{"compound": "wurtz-stannite Cu2CdSiSe4", "method": "r²SCAN+rVV10", "calculated direct band gap [eV]": 0.82}
{"compound": "Cu2TiSe3", "space_group": "C2/m", "method": "r²SCANh", "calculated direct band gap [eV]": 1.03, "mass density [g/cm^3]": 5.84, "formation energy ΔEcp relative to the most competing phases [meV/atom]": 8}
{"compound": "ZnBe3Te4", "space_group": "I-42m", "method": "hybrid DFT (HSE06)", "calculated direct band gap [eV]": 2.75, "calculated band-gap energy (incl. SOC) [eV]": 2.44}
{"compound": "GeSb2Se4", "space_group": "R-3m", "method": "hybrid DFT (HSE06)", "calculated direct band gap [eV]": 0.42}
{"compound": "MgZn3Se4", "space_group": "I-42m", "method": "r²SCANh", "calculated direct band gap [eV]": 2.78, "calculated band-gap energy (incl. SOC) [eV]": 2.65, "mass density [g/cm^3]": 4.72, "formation energy ΔEcp relative to the most competing phases [meV/atom]": 11}
{"compound": "Si2BP", "space_group": "I-42d", "method": "hybrid DFT (HSE06)", "calculated direct band gap [eV]": 0.94, "mass density [g/cm^3]": 2.69, "formation energy ΔEcp relative to the most competing phases [meV/atom]": 48}
{"compound": "LaSi2P6", "space_group": "Cmc2_1", "method": "hybrid DFT (HSE06)", "calculated direct band gap [eV]": 1.47, "calculated band-gap energy (incl. SOC) [eV]": 1.45}
{"compound": "osarsite (OsAsS)", "method": "hybrid DFT (HSE06)", "calculated direct band gap [eV]": 2.17, "calculated band-gap energy (incl. SOC) [eV]": 1.74, "experimental value": "optical gap = 1.3 eV (298 K, approximate, diffuse reflectance)"}